First-principles data

Q: What does DD-PBE0 give for H at an interstitial site in amorphous In-Ga oxide (In:Ga = 1:2 at. ratio) (remark: a learned potential made the glass; not checked against measurements; leaves out levels buried in the valence band; some of its traps are shallow in r2SCAN, and may ionise in a larger cell)?
A: The standard deviation over sites of the filled Kohn-Sham defect level (charge -1, as a hydroxyl beside two trapped electrons) is 0.42 eV.

Q: What does HSE06 give for O vacancy in amorphous In–Ga–Zn–O with a cation ratio In:Ga:Zn of 1:3:2 (remark: a learned potential made the glass; probably too shallow; leaves out levels buried in the valence band)?
A: The σ of the occupied KS defect level over sites, charge 0 is 0.27 eV.

Q: What does HSE06 give for H at an interstitial site in amorphous In-Ga oxide (In:Ga = 2:1 at. ratio) (remark: a learned potential made the glass; not checked against measurements; leaves out levels buried in the valence band; some of its traps are shallow in r2SCAN, and may ionise in a larger cell)?
A: The standard deviation over sites of the filled Kohn-Sham defect level (charge -1, as a hydroxyl beside two trapped electrons) is 0.40 eV.

Q: What does DD-PBE0 give for H interstitial in low-density amorphous InGaZnO<sub>4</sub> (5.53 g/cm³) (remark: a learned potential made the glass; not checked against measurements; leaves out levels buried in the valence band; some of its traps are shallow in r2SCAN, and may ionise in a larger cell)?
A: The standard deviation over sites of the filled Kohn-Sham defect level (charge -1, as a hydroxyl beside two trapped electrons) is 0.44 eV.